anatase TiO2 with 1 Mg for Ti and 1 interstitial Mg in 8 formula units, lowest arrangement found, stress-free, space group P1, the ideal anatase cell's axes a ≤ b, single domain at 0 K and fixed strain / PBEsol (remark: the same calculation in r2SCAN+rVV10 missed its lab check; the cell is polar, so this may be a frozen ferroelectric's response) / lowest eigenvalue of ε(0) 21.9 / intermediate principal value of the static permittivity tensor 39.3 / max. principal static k-value 63.1
Al-doped rutile TiO₂ with 2 Al replacing Ti and 1 O vacancy per 16 formula units, lowest arrangement found, (001) film at +2% biaxial strain, space group Cm, the ideal rutile cell's axes a ≤ b, single domain at 0 K and fixed strain / r2SCAN+rVV10 with PBEsol's Born charges and ε∞ (remark: this method missed its lab check; the rutile cell can't hold a distortion that may lower it; a very soft mode makes the permittivity uncertain normal to the film; the cell is polar, so this may be a frozen ferroelectric's response; undoped rutile TiO2 comes out much too soft) / lowest eigenvalue of ε(0) 87.1 / intermediate principal value of the static permittivity tensor 111 / max. principal static k-value 550
rutile TiO₂/SiO₂ (100) superlattice, 1 and 3 cation planes in turn, stress-free, space group P2/m, the ideal rutile cell's axes, single domain at 0 K and fixed strain / LDA (remark: the same calculation in r2SCAN+rVV10 missed its lab check; undoped rutile TiO2 comes out much too soft) / lowest eigenvalue of ε(0) 14.8 / intermediate principal value of the static permittivity tensor 17.2 / max. principal static k-value 95.1
RP Sr₂TiO₄, (001) film at +3% biaxial strain, space group Aea2, the ideal Ruddlesden-Popper cell's axes a ≤ b, single domain at 0 K and fixed strain / LDA (remark: the same calculation in r2SCAN+rVV10 missed its lab check; functionals give different space groups; the cell is polar, so this may be a frozen ferroelectric's response) / lowest eigenvalue of ε(0) 15.9 / intermediate principal value of the static permittivity tensor 77.2 / max. principal static k-value 110
rutile-phase TiO₂ containing 1 Al in place of Ti and 1 F in place of O per 8 formula units, lowest arrangement found, (001) film at -2% biaxial strain, space group Cm, the ideal rutile cell's axes a ≤ b, single domain at 0 K and fixed strain / LDA (remark: the same calculation in r2SCAN+rVV10 missed its lab check; undoped rutile TiO2 comes out much too soft) / lowest eigenvalue of ε(0) 63.6 / intermediate principal value of the static permittivity tensor 87.1 / max. principal static k-value 103
perovskite phase of LaAlO₃, (001) film at +2% biaxial strain, space group Imma, pseudocubic axes a ≤ b, single domain at 0 K and fixed strain / LDA (remark: not checked against measurements) / lowest eigenvalue of ε(0) 23.5 / intermediate principal value of the static permittivity tensor 26.6 / max. principal static k-value 34.3
anatase-phase TiO₂ in which 1 Y and 1 Ta replace Ti atoms in a cell of 16 formula units, lowest arrangement found, stress-free, space group P1, the ideal anatase cell's axes a ≤ b, single domain at 0 K and fixed strain / LDA (remark: the same calculation in r2SCAN+rVV10 missed its lab check; a very soft mode makes the permittivity uncertain along one axis; the cell is polar, so this may be a frozen ferroelectric's response) / lowest eigenvalue of ε(0) 25.0 / intermediate principal value of the static permittivity tensor 50.1 / max. principal static k-value 109
perovskite phase of PbSnO₃, stress-free, space group R3c, pseudocubic axes a ≤ b ≤ c, single domain at 0 K and fixed strain / r2SCAN+rVV10 with PBEsol's Born charges and ε∞ (remark: not checked against measurements; the cell is polar, so this may be a frozen ferroelectric's response) / lowest eigenvalue of ε(0) 56.1 / intermediate principal value of the static permittivity tensor 70.6 / max. principal static k-value 71.1
layered perovskite Sr₃Ti₂O₇ (Ruddlesden-Popper type) with Ba occupying 4 of the Sr sites in every 2 formula units, lowest arrangement found, stress-free, space group Fmm2, the ideal Ruddlesden-Popper cell's axes a ≤ b, single domain at 0 K and fixed strain / r2SCAN+rVV10 with PBEsol's Born charges and ε∞ (remark: this method missed its lab check; functionals disagree over twofold along one direction; functionals disagree on whether it's polar; the cell is polar, so this may be a frozen ferroelectric's response) / lowest eigenvalue of ε(0) 27.4 / intermediate principal value of the static permittivity tensor 117 / max. principal static k-value 210
rock-salt MgO with 4 Be for Mg in 16 formula units, one quasi-random cell, (111) film clamped to the lattice of TiN, space group P1, pseudocubic axes a ≤ b ≤ c, single domain at 0 K and fixed strain / r2SCAN+rVV10 with PBEsol's Born charges and ε∞ (remark: this method missed its lab check; for one orientation of the dopants; r2SCAN+rVV10 misses the rise in permittivity seen in real (Be,Mg)O films) / lowest eigenvalue of ε(0) 9.15 / intermediate principal value of the static permittivity tensor 9.66 / max. principal static k-value 11.3
RP Ca₂HfO₄, stress-free, space group Pbca, the ideal Ruddlesden-Popper cell's axes a ≤ b, single domain at 0 K and fixed strain / r2SCAN+rVV10 with PBEsol's Born charges and ε∞ / lowest eigenvalue of ε(0) 13.6 / intermediate principal value of the static permittivity tensor 18.6 / max. principal static k-value 19.9
B1-MgO/B1-BeO (001) superlattice, 1 and 1 cation planes in turn, stress-free, space group P21, pseudocubic axes a ≤ b, single domain at 0 K and fixed strain / PBEsol (remark: not checked against measurements; the rock-salt cell is probably only metastable; r2SCAN+rVV10 misses the rise in permittivity seen in real (Be,Mg)O films) / lowest eigenvalue of ε(0) 7.11 / intermediate principal value of the static permittivity tensor 8.23 / max. principal static k-value 8.51
rocksalt MgO with 4 Mg replaced by Be in a supercell of 16 formula units, one quasi-random cell, (111) film clamped to the lattice of NbN, space group P1, pseudocubic axes a ≤ b ≤ c, single domain at 0 K and fixed strain / LDA (remark: the same calculation in r2SCAN+rVV10 missed its lab check; the rock-salt cell is probably only metastable; the rock-salt cell is far from its ideal form; for one orientation of the dopants; r2SCAN+rVV10 misses the rise in permittivity seen in real (Be,Mg)O films) / lowest eigenvalue of ε(0) 6.04 / intermediate principal value of the static permittivity tensor 7.23 / max. principal static k-value 23.2
8-formula-unit perovskite CaTiO₃ cell containing 1 Sc and 1 Nb in place of Ti atoms, lowest arrangement found, stress-free, space group P1, pseudocubic axes a ≤ b ≤ c, single domain at 0 K and fixed strain / LDA (remark: the same calculation in r2SCAN+rVV10 missed its lab check; the cell is polar, so this may be a frozen ferroelectric's response; r2SCAN+rVV10 overestimates undoped CaTiO3's permittivity) / lowest eigenvalue of ε(0) 139 / intermediate principal value of the static permittivity tensor 177 / max. principal static k-value 247
8-formula-unit perovskite SrTiO₃ cell containing 1 Y and 1 Nb in place of Ti atoms, lowest arrangement found, stress-free, space group P1, pseudocubic axes a ≤ b ≤ c, single domain at 0 K and fixed strain / r2SCAN+rVV10 with PBEsol's Born charges and ε∞ (remark: this method missed its lab check; the cell is polar, so this may be a frozen ferroelectric's response; omits the quantum motion that keeps real SrTiO3 non-polar) / lowest eigenvalue of ε(0) 44.5 / intermediate principal value of the static permittivity tensor 62.2 / max. principal static k-value 68.0
rutile TiO2, (110) film strained 50% of the way to the lattice of RuO2, space group Cmm2, the ideal rutile cell's axes a ≤ b, single domain at 0 K and fixed strain / LDA (remark: the same calculation in r2SCAN+rVV10 missed its lab check; functionals disagree on how polar it is; the cell is polar, so this may be a frozen ferroelectric's response; undoped rutile TiO2 comes out much too soft) / lowest eigenvalue of ε(0) 211 / intermediate principal value of the static permittivity tensor 384 / max. principal static k-value 1230
layered perovskite Sr₄Ti₃O₁₀ (Ruddlesden-Popper type) with Ca occupying 4 of the Sr sites in every 2 formula units, lowest arrangement found, stress-free, space group Aea2, the ideal Ruddlesden-Popper cell's axes a ≤ b, single domain at 0 K and fixed strain / r2SCAN+rVV10 with PBEsol's Born charges and ε∞ (remark: this method missed its lab check; the Ruddlesden-Popper cell can't hold tilts that may lower it; the cell is polar, so this may be a frozen ferroelectric's response) / lowest eigenvalue of ε(0) 38.1 / intermediate principal value of the static permittivity tensor 112 / max. principal static k-value 179
TiO₂:Sc,H (rutile, 1 Sc_Ti + 1 H_i in 16 f.u.), lowest arrangement found, stress-free, space group P1, the ideal rutile cell's axes a ≤ b, single domain at 0 K and fixed strain / r2SCAN+rVV10 with PBEsol's Born charges and ε∞ (remark: this method missed its lab check; the rutile cell can't hold a distortion that may lower it; functionals disagree on how polar it is; the cell is polar, so this may be a frozen ferroelectric's response; undoped rutile TiO2 comes out much too soft) / lowest eigenvalue of ε(0) 141 / intermediate principal value of the static permittivity tensor 164 / max. principal static k-value 320
perovskite SrTiO3 with 4 Y for Sr and 4 Al for Ti in 8 formula units, one quasi-random cell, stress-free, space group P1, pseudocubic axes a ≤ b ≤ c, single domain at 0 K and fixed strain / PBEsol (remark: the same calculation in r2SCAN+rVV10 missed its lab check; the cell is polar, so this may be a frozen ferroelectric's response; omits the quantum motion that keeps real SrTiO3 non-polar) / lowest eigenvalue of ε(0) 44.7 / intermediate principal value of the static permittivity tensor 45.3 / max. principal static k-value 55.6
TiO₂ (rutile phase, 8-f.u. supercell, 1 Ti replaced with Ge), (001) film at -2% biaxial strain, space group C2/m, the ideal rutile cell's axes a ≤ b, single domain at 0 K and fixed strain / r2SCAN+rVV10 with PBEsol's Born charges and ε∞ (remark: this method missed its lab check; undoped rutile TiO2 comes out much too soft) / lowest eigenvalue of ε(0) 100 / intermediate principal value of the static permittivity tensor 132 / max. principal static k-value 178
rutile cell of 8 TiO₂ formula units with 4 Ti replaced with Al and 2 O atoms removed, lowest arrangement found, stress-free, space group P1, the ideal rutile cell's axes a ≤ b, single domain at 0 K and fixed strain / PBEsol (remark: the same calculation in r2SCAN+rVV10 missed its lab check; the rutile cell is probably only metastable; undoped rutile TiO2 comes out much too soft) / lowest eigenvalue of ε(0) 18.3 / intermediate principal value of the static permittivity tensor 21.4 / max. principal static k-value 33.6
Zr-alloyed SrTiO₃ perovskite with 4 Zr on the Ti sublattice per 8 formula units, one quasi-random cell, stress-free, space group Cc, pseudocubic axes a ≤ b ≤ c, single domain at 0 K and fixed strain / r2SCAN+rVV10 with PBEsol's Born charges and ε∞ (remark: this method missed its lab check; the cell is polar, so this may be a frozen ferroelectric's response; omits the quantum motion that keeps real SrTiO3 non-polar) / lowest eigenvalue of ε(0) 46.8 / intermediate principal value of the static permittivity tensor 61.8 / max. principal static k-value 82.4
Al-doped rutile TiO₂ with 2 Al replacing Ti and 1 O vacancy per 8 formula units, lowest arrangement found, (001) film at 0% biaxial strain, space group Cm, the ideal rutile cell's axes a ≤ b, single domain at 0 K and fixed strain / LDA (remark: the same calculation in r2SCAN+rVV10 missed its lab check; undoped rutile TiO2 comes out much too soft) / lowest eigenvalue of ε(0) 27.8 / intermediate principal value of the static permittivity tensor 34.5 / max. principal static k-value 67.4
B1-MgO/B1-BeO (001) superlattice, 3 and 1 cation planes in turn, stress-free, space group Pmc21, pseudocubic axes a ≤ b, single domain at 0 K and fixed strain / LDA (remark: not checked against measurements; functionals disagree over twofold along one direction; functionals give different space groups; r2SCAN+rVV10 misses the rise in permittivity seen in real (Be,Mg)O films) / lowest eigenvalue of ε(0) 9.74 / intermediate principal value of the static permittivity tensor 9.93 / max. principal static k-value 34.6
perovskite SrHfO3, (111) film at +2% biaxial strain, space group P21/c, pseudocubic axes a ≤ b ≤ c, single domain at 0 K and fixed strain / r2SCAN+rVV10 with PBEsol's Born charges and ε∞ (remark: not checked against measurements) / lowest eigenvalue of ε(0) 26.7 / intermediate principal value of the static permittivity tensor 33.4 / max. principal static k-value 33.5
8-formula-unit anatase TiO₂ supercell with 3 Sn substituted for Ti, one quasi-random cell, stress-free, space group P2, the ideal anatase cell's axes a ≤ b, single domain at 0 K and fixed strain / r2SCAN+rVV10 with PBEsol's Born charges and ε∞ (remark: this method missed its lab check) / lowest eigenvalue of ε(0) 17.8 / intermediate principal value of the static permittivity tensor 38.5 / max. principal static k-value 48.0
SrTiO₃ (perovskite, 8 f.u.) with Al-for-Ti substitution (×2) and O vacancy (×1), lowest arrangement found, stress-free, space group Amm2, pseudocubic axes a ≤ b ≤ c, single domain at 0 K and fixed strain / r2SCAN+rVV10 with PBEsol's Born charges and ε∞ (remark: this method missed its lab check; functionals disagree over twofold along one direction; its symmetry isn't settled; omits the quantum motion that keeps real SrTiO3 non-polar) / lowest eigenvalue of ε(0) 102 / lower bound on the middle principal static permittivity 83.0 / max. principal static k-value 385
Er-doped rutile TiO₂ with 2 Er replacing Ti and 1 O vacancy per 16 formula units, lowest arrangement found, stress-free, space group P1, the ideal rutile cell's axes a ≤ b, single domain at 0 K and fixed strain / LDA (remark: the same calculation in r2SCAN+rVV10 missed its lab check; the rutile cell can't hold a distortion that may lower it; the cell is polar, so this may be a frozen ferroelectric's response; undoped rutile TiO2 comes out much too soft) / lowest eigenvalue of ε(0) 36.0 / intermediate principal value of the static permittivity tensor 72.7 / max. principal static k-value 190
perovskite SrTiO3 with 1 Al for Ti and 1 interstitial H in 8 formula units, lowest arrangement found, stress-free, space group P1, pseudocubic axes a ≤ b ≤ c, single domain at 0 K and fixed strain / PBEsol (remark: the same calculation in r2SCAN+rVV10 missed its lab check; a very soft mode makes the permittivity uncertain along one axis; functionals disagree over twofold along one direction; the cell is polar, so this may be a frozen ferroelectric's response; omits the quantum motion that keeps real SrTiO3 non-polar) / lowest eigenvalue of ε(0) 105 / intermediate principal value of the static permittivity tensor 131 / max. principal static k-value 790
TiO₂:Al,Li (rutile, 2 Al_Ti + 2 Li_i in 8 f.u.), lowest arrangement found, stress-free, space group C2, the ideal rutile cell's axes a ≤ b, single domain at 0 K and fixed strain / PBEsol (remark: the same calculation in r2SCAN+rVV10 missed its lab check; undoped rutile TiO2 comes out much too soft) / lowest eigenvalue of ε(0) 19.4 / intermediate principal value of the static permittivity tensor 40.2 / max. principal static k-value 55.4
perovskite SrTiO3, (110) film at -0.5% biaxial strain, space group C2/m, pseudocubic axes a ≤ b, single domain at 0 K and fixed strain / LDA (remark: the same calculation in r2SCAN+rVV10 missed its lab check; functionals disagree on whether it's polar; omits the quantum motion that keeps real SrTiO3 non-polar) / lowest eigenvalue of ε(0) 381 / intermediate principal value of the static permittivity tensor 403 / max. principal static k-value 530
perovskite CaZrO3, (111) film at -2% biaxial strain, space group P21/c, pseudocubic axes a ≤ b ≤ c, single domain at 0 K and fixed strain / LDA (remark: not checked against measurements) / lowest eigenvalue of ε(0) 26.9 / intermediate principal value of the static permittivity tensor 27.1 / max. principal static k-value 44.6